## gas-phase reaction Si(CH3)3(N(CH3)2) + Si(OOH)(OSiH3)3 → Si(CH3)3(OOSi(OSiH3)3) + HN(CH3)2, second reactant: a molecular model of a hydroperoxide; surface modeled: silica
ωB97M-V//ωB97X-D3(BJ) results
remark: not checked against measurements; part of the path wasn't followed, so the barrier may be higher
activation enthalpy at 298 K (from separated reactants, singlet path): -9.2 kJ/mol

## Mg-Ti co-doped wurtzite AlN with 25% Mg and 25% Ti on the cation sites, fully relaxed, single Al24Mg12Ti12N48 SQS
PBEsol results
static permittivity perpendicular to c (at fixed strain): 10.51
static permittivity along c (at fixed strain): 13.41

## SiO2 on a Si(001) substrate (model #2), Si dangling bond (backed by three Si, a model of the Pb1 centre) near the interface, 1.1 Å into the Si from interface 2, total charge 0, reaction: Si• + H2 → Si-H + H
HISS + transition-state theory with a kT/h prefactor results
remark: one path at one site in one model; the released atom ends up bonded, not free; the same calculation in HSE06 missed its lab check
log10 of the zero-point-corrected forward rate per second (at 125 °C): -1.1
log10 of the zero-point-corrected forward rate per second (at 400 °C): 4.8
log10 of the zero-point-corrected reverse rate per second (at 125 °C): 4.3
log10 of the zero-point-corrected reverse rate per second (at 400 °C): 8.0

## reaction CH3OH* → CH3* + OH* on Ru(0001) precovered with 1.9 (EtCp) per nm², slab area 1.59 × 10⁻¹⁴ cm² per cell
rev-vdW-DF2 results
remark: a structure isn't fully relaxed
C-O distance in the transition state (breaking bond): 2.46 Å
magnitude of the transition state's imaginary frequency (rigid slab): 224 cm-1
net Bader charge on the adsorbate in the transition state: -0.51 e
zero-point correction to the forward barrier: -0.18 eV

## Sc-doped wurtzite AlN with Sc on 8.33% of cation sites, (0001) film, -2% epitaxial strain, one Al44Sc4N48 SQS supercell, single-domain state
r²SCAN+rVV10 results
remark: not checked against measurements
elastic constant C11: 411 GPa
elastic constant C12: 170 GPa
elastic constant C13: 122 GPa
elastic constant C33: 388 GPa
elastic constant C44: 105 GPa

## reaction TiF4(g) + 4/3 Si3H8(g) → TiSi2(s) + 2 SiF2(g) + 16/3 H2(g)
RPBE//rev-vdW-DF2 results
remark: this method missed its lab check, putting depositions too far uphill
electronic reaction energy: 2.08 eV
reaction free energy with each gas at 1 bar (200 °C): -0.83 eV
reaction free energy with each gas at 1 bar (300 °C): -1.37 eV
reaction free energy with each gas at 1 bar (400 °C): -1.92 eV

## vacuum-separated ZrO2 (011) slab containing 8 cation planes and constructed from the antipolar orthorhombic structure (space group Pbca), 3 adsorbed H2O per face per 74 Å² surface unit cell, indices based on a 10.1 × 5.3 × 5.1 Å unit cell
one-shot HSE06 on r²SCAN+rVV10 orbitals and geometries results
remark: this method missed its lab check; sensitive to the arrangement of H; the k-mesh can miss a band edge
ionisation energy (from the bulk band edge, face with the higher vacuum level): 7.46 eV
ionisation energy (from the bulk band edge, face with the lower vacuum level): 7.44 eV

## amorphous InGaZnO4 generated with a cooling rate of 3 K/ps, O atom (bonded to 1 In, 1 Ga and 1 Zn; 2.93 Å from the defect) at an O vacancy holding one H (charge +1; as H on metal; the missing O was bonded to 1 In, 1 Ga and 2 Zn; nearest metals Zn at 1.8 Å, In at 2.2 Å, Zn at 2.3 Å, Zn at 3.0 Å and Ga at 3.1 Å)
HSE06 on r²SCAN geometries results
remark: such values missed their lab check; a learned potential made the glass
quadrupole coupling C_Q of ¹⁷O: 5.81 MHz

## the reaction CH2C(O)N* → CH2CN* + O* on Cu(111)
harmonic transition-state theory on optB88-vdW//rev-vdW-DF2 results
remark: the same calculation in rev-vdW-DF2 missed its lab check on barriers
log10 of the forward rate constant in s⁻¹ (200 °C): 5.1
log10 of the forward rate constant in s⁻¹ (300 °C): 6.6
log10 of the forward rate constant in s⁻¹ (400 °C): 7.6
log10 of the backward rate constant in s⁻¹ (300 °C, per site at unit coverages): 5.3

## amorphous InGaZnO_x (In/Ga/Zn molar ratio 5/1/3), O atom (bonded to 4 In; to 3 In and 1 Zn without the defect; 2.59 Å from the defect) at an O vacancy holding two H (charge 0; as two H on metals; the missing O was bonded to 3 In and 1 Zn; nearest metals In at 2.0 Å, In at 2.5 Å, Zn at 2.5 Å, In at 2.7 Å and In at 2.8 Å)
r²SCAN results
remark: such values missed their lab check; a learned potential made the glass; includes a lasting rearrangement of the glass
quadrupole coupling C_Q of ¹⁷O: 3.88 MHz
field-gradient asymmetry η: 0.56

## clean tungsten (110) surface, ordered monolayer of the phosphonic acid C2H7O3P (R-PO(OH)2 → RPO3H* + ½ H2, R = ethyl)
r²SCAN+rVV10 on rev-vdW-DF2 geometries results
remark: not checked against measurements; a small difference, which magnifies errors
reaction energy per added molecule (on going from 3.54 to 4.04 per nm², negative if favourable): -3.2 eV
reaction energy per added molecule (on going from 4.04 to 4.72 per nm², negative if favourable): -3.9 eV

## P21/c monoclinic phase of ZrO2 with Cr dopants at 6.25% of cation sites and charge-neutralizing O vacancies at 1.56% of sites, fully relaxed, single Zr30Cr2O63 SQS
r²SCAN+rVV10 results
mean Bader charge of Cr: 1.87 e
mean Bader charge of Zr: 2.68 e
mean Bader charge of O: -1.34 e

## cyclo[CH2CH2CH2CHCH] adsorbed on Ni(111)
r²SCAN+rVV10//rev-vdW-DF2 results
remark: the same calculation in rev-vdW-DF2 missed its lab check on binding energies
harmonic free energy of adsorption at 10 Pa (200 °C): -0.07 eV
harmonic free energy of adsorption at 10 Pa (300 °C): 0.20 eV
harmonic free energy of adsorption at 10 Pa (400 °C): 0.46 eV

## the gas-phase dissociative electron attachment e⁻ + WOI → WO⁻ + I
PBE0-D3(BJ)//ωB97X-D3(BJ) results
remark: not checked against measurements; includes a large, rough spin-orbit shift
thermochemical threshold energy at 0 K: 2.31 eV

## HfO2/Si(001) interface, Hf atom (bonded to 5 O at 2.04 to 2.21 Å and 1 Si at 2.93 Å; 1.9 Å from the defect's centre; 2.5 Å into the amorphous HfO2 from the interface) at an O vacancy (charge 0; 0.9 Å into the amorphous HfO2 from the interface) in a stack
HSE06 ΔSCF results
remark: atoms' shifts narrowly missed their lab check; one small model of the interface; the frozen core made Hf's shifts 21% too large in test molecules
core-level Hf 4f binding-energy shift (relative to the mean line inside the amorphous HfO2 without the defect): -0.22 eV

## Al3Sc [Pm-3m], Mg on Al's site at the superlattice intrinsic stacking fault on (111), with a shift of 1/3[-1-12]
PBEsol on r²SCAN geometries results
remark: not checked against measurements
segregation energy (on the site nearest the fault plane, negative if bound): -0.019 eV
segregation energy (on the lowest site near the fault, negative if bound): -0.015 eV

## Al(C2H5)Cl2 adsorbate on the Al/Co-terminated CoAl(110) facet
RPBE//rev-vdW-DF2 results
remark: the same calculation in rev-vdW-DF2 missed its lab check on binding energies; some starts fell apart, so it may be short-lived
harmonic free energy of adsorption at 10 Pa (200 °C): 0.57 eV
harmonic free energy of adsorption at 10 Pa (300 °C): 0.84 eV
harmonic free energy of adsorption at 10 Pa (400 °C): 1.10 eV

## P_Ru defect 1.3 Å beneath the Al-terminated (100) surface of RuAl
r²SCAN+rVV10 on rescaled rev-vdW-DF2 geometries results
remark: the same calculation in rev-vdW-DF2 missed its lab check on pure metals; run without spin, though it may be magnetic; metastable, as the impurity lies over 1 eV lower away from the site
substitution energy (P taken from gaseous PH3 minus 3/2 H2, Ru returned to solid Ru): 1.63 eV
segregation energy (from the like site 4.3 Å deep, negative if this site is favored): 0.76 eV

## one Rh atom on freestanding graphene with a single C vacancy surrounded by 3 substitutional N atoms in place of its rim atoms, as adsorbed
r²SCAN+rVV10 results
remark: this method missed its lab check
distance from the sheet's mid-plane: 1.50 Å

## the gas-phase dissociative electron attachment e⁻ + Hf(NEtMe)2 → Hf(NEtMe) + NEtMe⁻
PBE0-D3(BJ)//ωB97X-D3(BJ) results
remark: not checked against measurements
thermochemical threshold energy at 0 K: 3.19 eV

## one Bi atom on free-standing monolayer 1H-MoS2 with a 21.8° tilt boundary of pentagons and heptagons, with S-S bonds, where it lands, in a periodic sheet of 120 atoms
HSE06+rVV10 on r²SCAN+rVV10 geometries results
remark: the cell has a second, opposite boundary
highest filled level relative to the vacuum (on the atom's side): -5.48 eV
lowest empty level relative to the vacuum (on the atom's side): -5.08 eV

## interstitial C at the 52.2° Σ75 asymmetric GB in bcc Mo with (3 -4 0)/(2 -11 10) planes, site ranked 72 of 140 by stability with a machine-learned interatomic potential (1 = most stable), 0.67 solute atoms/nm²
r²SCAN + Landauer transport results
remark: this method missed its lab check on pure metals' clean boundaries
specific resistance added to the clean boundary's: 0.009 fΩ m²
specific resistance: 0.954 fΩ m²
mean electron reflection probability (incident from the (3 -4 0) grain): 53.3 %
mean electron reflection probability (incident from the (2 -11 10) grain): 52.5 %
Landauer conductance per area: 0.5546 ×10¹⁵ S/m²

## gas-phase dissociative electron attachment e⁻ + Mg(tBu)Cl → MgCl⁻ + tBu
CCSD(T)//ωB97X-D3(BJ) results
remark: not checked against measurements
thermochemical threshold energy at 0 K: 0.56 eV

## bare NiAl(110), O atom (bonded to C, and to 2 Al of the surface) of intact adsorbed HCHO, coverage 1.08 per nm²
PBEsol ΔSCF on r²SCAN+rVV10 geometries results
remark: not checked against measurements
core-level O 1s binding-energy shift (relative to O bonded to C in gaseous HCHO, after adding the adsorbate-free surface's work function): -3.41 eV

## GaN, F atom occupying a N lattice site, q = +2, C3v
r²SCAN results
mean distance from F to 4 Ga neighbours (for the defect's F, 72-site cell, one k-point): 2.205 Å
net spin moment: 0 μB

## amorphous InGaZnO_x (In/Ga/Zn molar ratio 3/1/1), O atom (neighbours In at 2.10 Å (which has 5 O), In at 2.12 Å (6 O), In at 2.12 Å (5 O); 2.23 Å from the defect) at an O vacancy (charge +2; the missing O was bonded to 3 In; nearest metals In at 2.2 Å, In at 2.2 Å, In at 2.7 Å, In at 3.4 Å and In at 3.6 Å)
HSE06 ΔSCF on r²SCAN geometries results
remark: not checked against measurements; a learned potential made the glass; includes a lasting rearrangement of the glass; without the cell's charged background, about 0.2 eV higher per unit of positive charge
core-level O 1s binding-energy shift (relative to its element's mean in the defect-free film): 0.42 eV

## Ge(100)-(2×1), with one OH and one H on each dimer, and every OH on the same side of the row, band of the torsion of OH bonded to Ge (the lower in wavenumber of 2 such; one mode per cell) at the reacting site after the step O-H* + SiMe3(NMe2) → O-SiMe3* + HNMe2, 1.3 nm² cell
r²SCAN+rVV10 results
remark: not checked against measurements; this method's intensities are noisy on Si and Ge, and weak ones by twofold or more; the product may have lower forms
infrared intensity (per cell, field normal to the surface): 1.3 km/mol

## dissociation of an isolated LuOF molecule into LuO and F⁻ upon capture of a free electron
r²SCAN-D4//ωB97X-D3(BJ) results
remark: not checked against measurements
thermochemical threshold energy at 0 K: 2.48 eV

## Ga-Zn-O in the amorphous phase (Ga:Zn at. ratio 5:1), Ga atom (bonded to 5 O; 2.88 Å from the defect) at an O vacancy holding two H (charge 0; as two H on metals; the missing O was bonded to 2 Ga and 2 Zn; nearest metals Zn at 1.8 Å, Ga at 2.0 Å, Ga at 2.1 Å, Zn at 2.3 Å and Ga at 3.3 Å)
r²SCAN results
remark: not checked against measurements; a learned potential made the glass; with the core hole its sign may differ
initial-state Ga 1s binding-energy shift (relative to its element's mean in the defect-free film): 0.17 eV
initial-state Ga 1s binding-energy shift (relative to the same atom without the defect): 0.07 eV

## Ir [Fm-3m], migration of the S interstitial, P_H2S = P_H2 = 1 bar, hypothetical dilute solution with compound formation suppressed
r²SCAN+rVV10 + harmonic transition-state theory on rescaled r²SCAN geometries and vibrations results
remark: not checked against measurements; the small cell strains the interstitial, raising its energy; the small cell strains the saddle, raising its energy
log10 of the permeability in atoms/(m s) (100 °C): -76.1
log10 of the permeability in atoms/(m s) (400 °C): -33.5
log10 of the permeability in atoms/(m s) (800 °C): -13.6

## ZrO2, tetragonal, S.G. P42/nmc, cation sites 12.5% Y and 12.5% Ta, fully relaxed, single Zr24Y4Ta4O64 SQS
r²SCAN+rVV10 results
remark: not checked against measurements
mean optical permittivity: 5.01

## reaction CoCl* → Co* + Cl* on Si-terminated CoSi2(111) precovered with 2.7 Co per nm², slab area 1.12 × 10⁻¹⁴ cm² per cell
harmonic transition-state theory on optB88-vdW//rev-vdW-DF2 results
remark: the same calculation in rev-vdW-DF2 missed its lab check on clean surfaces' barriers; the program warned about an electronic state
log10 of the forward rate constant in s⁻¹ (200 °C): 11.6
log10 of the forward rate constant in s⁻¹ (300 °C): 11.7
log10 of the forward rate constant in s⁻¹ (400 °C): 11.9
log10 of the backward rate constant in s⁻¹ (300 °C, per site at unit coverages): 12.1